Simulation summary

compound  symmetry  system  functional  remark  result  measured
Mn2Co4SnPb  P4/mmm  -  WC  -  magnetic moment 1.3 μB per atom  -
(100) K3VO4 surface  I-42m  8.3 Å thick layer  HISS  -  calculated smallest direct gap 4.674 eV  -
Ag2ZnAsS4  I-4  -  r²SCAN  -  lattice constant a 5.775 Å; lattice constant c 10.65 Å; density 4.529 g/cm³; mean distance to the nearest neighbour 2.390 Å; mean distance from S to its 4 nearest neighbours 2.441 Å  -
InSn  P-6m2  -  PET-MAD-S 1.6 (machine-learned potential)  doubtful: it relaxed to a cell whose proportions differ from the given one's by over 8%  formation energy 0.1 eV per atom  -
KNaCu2Te2  P-3m1  (11-20) surface, 11.0 Å film  HISS  -  calculated band gap 2.6 eV  -
Nb7Ir6  R-3m  -  PET-OMAD-S (machine-learned potential)  -  formation energy -0.5 eV per atom  -
CuGaSn3O8  Cm  -  PBEsol  -  density of states within about 0.4 eV of the Fermi level 0.381 states/eV per atom  -
CrSeI  P21/m  2D form, 1L  HSE06  -  ionization energy 5.9 eV  -
lithium azide (LiN3)  C2/m  (010) surface, 8.2 Å film  PBEsol+D3(BJ)  doubtful: it includes the strain energy of another functional's geometry  surface energy 0.4 J/m²  -
Hf3S2Se3Te  Cm  neutral point defect Te_S (site 2 of 2), 27-atom simulation cell, with respect to the elemental phases  N12  doubtful: it includes the strain energy of another functional's geometry  formation energy 1.1 eV  -
(010) Hf6CoPd2 surface  Amm2  20.6 Å thick layer  HSE06  -  density of states within about 0.2 eV of the Fermi level 0.745 states/eV per atom  -
(100) PdZn8 surface  I4/mmm  8.1 Å thick layer  HISS  -  calculated band gap 0.0 eV  -
Bi2S2Te  R3m  sheet, 1 layer  HSE06+D3  -  mean distance to the nearest neighbour 2.882 Å; height between the outermost atoms 6.790 Å; lattice constant a 4.113 Å  -
Zr4CSb2As  -  (11-20) thin film, thickness ≈ 7 Å, Bi substituted for the outermost Sb  HSE06  -  calculated band gap 0.0 eV  -
YHf2N3  C2/m  point defect B_N (site 1 of 2), 1 out of 15  PBEsol  -  density of states within about 0.4 eV of the Fermi level 0.222 states/eV per atom  -
WSTe  P1  point defect As_Te (site 1 of 4), 1 out of 8  mBEEF  doubtful: it includes the strain energy of another functional's geometry  substitution energy 0.6 eV  -
(11-20) CsNiBr3 surface  P63/mmc  7.4 Å thick layer  HISS  -  magnetic moment 0.4 μB per atom  -
Au3Sb2  R-3m  point defect As_Sb, 1 out of 14  PET-OMAD-S (machine-learned potential)  -  substitution energy 0.4 eV  -
(110) WMn2Ga surface  Fm-3m  8.3 Å thick layer  mBEEF  doubtful: it includes the strain energy of another functional's geometry  surface energy 1.7 J/m²  -
TaRhGe  Pnma  (010) surface, 5.7 Å film  WC  -  density of states within about 0.2 eV of the Fermi level 0.772 states/eV per atom  -
MgNi2Si2  I4/mmm  point defect In_Si, 1 out of 10  HSE06  -  density of states within about 0.4 eV of the Fermi level 0.379 states/eV per atom  -
ordered Si0.5Ge0.5  Pmm2  neutral point defect V_Si (site 4 of 5), 64-atom host supercell, Ge-rich regime  LAK  doubtful: it includes the strain energy of another functional's geometry  formation energy 3.7 eV  -
tetragonal GeP  I4mm  -  HSE06  -  density of states within about 0.2 eV of the Fermi level 0.177 states/eV per atom; mean Fermi velocity 16.90 10⁵ m/s  -
(010) Ba3Sc2Bi4 surface  C2/m  9.9 Å thick layer  PET-OMat-S (machine-learned potential)  -  surface energy 0.5 J/m²  -
(11-20) HfTeH2 surface  R3m  10.6 Å thick layer  WC  -  electron affinity 3.8 eV  -
CdIn2O4  I41/amd  point defect Se_In, 1 out of 8  r²SCAN  doubtful  mean distance from the doped site to its 6 nearest neighbours 2.163 Å  -
(11-20) ordered In0.25Al0.75P0.5As0.5 surface  R3m  4.0 Å thick layer  PBEsol  -  ionization energy 5.7 eV  -
stannite Cu2CdSnSe4  -  vanadium incorporated on the copper sublattice, 1 out of 8  HSE06  doubtful: the moment doesn't fit the electron count, so bands are partly filled on this k-mesh  calculated widest gap near the Fermi level 0.587 eV; calculated gap between filled and empty levels 0.000 eV; net spin moment of the cell 3.25 μB; largest spin moment on one atom 2.611 μB  undoped Cu2CdSnSe4 (I-42m): band gap = 0.9 eV
Zr3W3N4  C2  neutral N vacancy (site 1 of 2), 30-atom cell  LDA  -  density of states within about 0.4 eV of the Fermi level 0.447 states/eV per atom  -
(110) Hf2CN surface  P4/nmm  9.1 Å thick layer  r²SCAN  -  density of states within about 0.2 eV of the Fermi level 0.137 states/eV per atom  -
Sn2Ge3C  Cm  point defect Ga_Ge (next to 1 Ge and 3 Sn), 1 out of 18  BEEF-vdW  -  density of states within about 0.4 eV of the Fermi level 0.101 states/eV per atom  -
(11-20) LaAl2Ge2 surface  P-3m1  6.4 Å thick layer  r²SCAN  -  work function 3.6 eV  -